{"compound": "Ti4CuZn", "space_group": "P4/mmm, tetragonal", "method": "r2SCAN", "magnetic moment per atom [μ_B/atom]": 0.00}
{"compound": "TlBaFe2Br8", "space_group": "P1, triclinic", "method": "r2SCAN+U+rVV10", "magnetic moment per atom [μ_B/atom]": 0.00}
{"compound": "Sc2MnRu3", "space_group": "P63/mmc", "method": "r2SCAN", "magnetic moment per atom [μ_B/atom]": 0.00}
{"compound": "Ba7Ta3O15", "space_group": "P1, triclinic", "method": "r2SCAN", "magnetic moment per atom [μ_B/atom]": 0.04}
{"compound": "Fe8Ge", "space_group": "I4/mmm, tetragonal", "method": "r2SCAN", "magnetic moment per atom [μ_B/atom]": 2.36}
{"compound": "K4AgZn3F12", "space_group": "Im-3m, cubic", "method": "r2SCAN", "magnetic moment per atom [μ_B/atom]": 0.00}
{"compound": "Cs3Ag2YF9", "space_group": "P-3m1, trigonal", "method": "r2SCAN", "magnetic moment per atom [μ_B/atom]": 0.07}
{"compound": "EuMn(CO3)2", "space_group": "R-3, rhombohedral", "method": "r2SCAN+U", "magnetic moment per atom [μ_B/atom]": 0.20}
{"compound": "Ba4InGe3", "space_group": "Pmm2", "method": "r2SCAN", "magnetic moment per atom [μ_B/atom]": 0.06}
{"compound": "CaFe2Ge2", "space_group": "C2/m", "method": "r2SCAN", "magnetic moment per atom [μ_B/atom]": 0.00}
{"compound": "Pu(BH4)3", "space_group": "Fm-3c, cubic", "method": "r2SCAN", "magnetic moment per atom [μ_B/atom]": 0.00}
{"compound": "Cr3Pd12In", "space_group": "P4/mmm", "method": "r2SCAN", "magnetic moment per atom [μ_B/atom]": 0.00}
{"compound": "BaCrSn2F8", "space_group": "P-1, triclinic", "method": "r2SCAN+U+rVV10", "magnetic moment per atom [μ_B/atom]": 0.00}
{"compound": "LiGd2RhO6", "space_group": "P2_1/c, monoclinic", "method": "r2SCAN", "magnetic moment per atom [μ_B/atom]": 1.20}
{"compound": "Zr3Zn2", "space_group": "P4_2/mnm, tetragonal", "method": "r2SCAN", "magnetic moment per atom [μ_B/atom]": 0.33}
{"compound": "Ac2ScCrO6", "space_group": "P21/c", "method": "r2SCAN+U", "magnetic moment per atom [μ_B/atom]": 0.00}
{"compound": "Na2Co(AsO4)(CO3)", "space_group": "P2_1/m, monoclinic", "method": "r2SCAN+U", "magnetic moment per atom [μ_B/atom]": 0.00}
{"compound": "Cu4ZnFeGe2S8", "space_group": "Amm2, orthorhombic", "method": "r2SCAN", "magnetic moment per atom [μ_B/atom]": 0.00}
{"compound": "Hf3V8Mo", "space_group": "R3m, rhombohedral", "method": "r2SCAN", "magnetic moment per atom [μ_B/atom]": 0.28}
{"compound": "La3Si2", "space_group": "Immm, orthorhombic", "method": "r2SCAN", "magnetic moment per atom [μ_B/atom]": 0.20}
{"compound": "Fr4FeGa3S8", "space_group": "P1", "method": "r2SCAN+rVV10", "magnetic moment per atom [μ_B/atom]": 0.00}
{"compound": "NaTiVTe4", "space_group": "P1, triclinic", "method": "r2SCAN+rVV10", "magnetic moment per atom [μ_B/atom]": 0.32}
{"compound": "YPuS3", "space_group": "Pnma, orthorhombic", "method": "r2SCAN", "magnetic moment per atom [μ_B/atom]": 1.00}
{"compound": "PbCeCuSe4", "space_group": "P2_1/m, monoclinic", "method": "r2SCAN", "magnetic moment per atom [μ_B/atom]": 0.00}